C₂H₃AuClN (space group P2₁/m), at 0.5 GPa by LMBJ (remark: doubtful) → CBM effective mass 1.61 m0